Calculated properties

We ran r2SCAN+rVV10 on SbF3 (space group Imm2) and found that its me* along c is 1.0 m_0, its electron effective mass along the a axis is 2.5 m_0 and its electron m* (∥ b) is 2.7 m_0.

When InSb3Te6 (space group P2_1/m) is calculated with r2SCAN+rVV10, the electron m* (∥ b) is 0.083 m_0, the conduction-band effective mass at 4° from the c axis is 0.23 m_0 and the effective electron mass at 4° to the a* axis is 1.6 m_0.

When Tl3Mn2SnCl9 (space group P-3m1) is calculated with r2SCAN+U+rVV10, the electron effective mass in the ab plane is 0.56 m_0 and the me* along c is 0.58 m_0.

When Rb2Mo3O10 (space group C2/c) is calculated with DFT-r2SCAN, the me* along c is 4.7 m_0, the electron m* (∥ b) is 37 m_0 and the electron effective mass perpendicular to the bc plane is 43 m_0.

When Ni2Mn3V(PO4)6 (space group P1) is calculated with r2SCAN+U, the conduction-band effective mass at 3° from the c axis is 0.87 m_0 and the electron effective mass in a direction tilted 4 degrees from the a axis is 0.88 m_0.

We ran r2SCAN+rVV10 on CuP4S3I (space group Cmce) and found that its me* along c is 1.4 m_0 and its electron effective mass along the a axis is 1.4 m_0.

We ran DFT-r2SCAN on Rb2LuSi4O10F (space group P2_1/m) and found that its conduction-band effective mass at 14° from the c axis is 0.51 m_0 and its me* perpendicular to that axis is 0.49 m_0.

When beta-rhenium dioxide is calculated with DFT-r2SCAN, the electron m* (∥ b) is 0.85 m_0, the me* along c is 1.5 m_0 and the electron effective mass along the a axis is 2.4 m_0.

We ran DFT-r2SCAN on RaCeN2 (space group P6_3/mmc) and found that its electron effective mass in the ab plane is 0.66 m_0 and its me* along c is 0.71 m_0.

We ran r2SCAN+rVV10 on CsPH2Cl8 (space group P-1) and found that its conduction-band effective mass at 16° from the c axis is 1.8 m_0, its me* at 12° from [1−10] is 2.7 m_0 and its me* at 16° from [110] is 7.2 m_0.

When SrLa2ThN4 (space group Fmm2) is calculated with DFT-r2SCAN, the me* along c is 0.81 m_0, the electron effective mass along the a axis is 0.82 m_0 and the electron m* (∥ b) is 1.4 m_0.

We ran DFT-r2SCAN on NaTbSeS (space group R3m) and found that its electron effective mass in the ab plane is 0.47 m_0 and its me* along c is 0.71 m_0.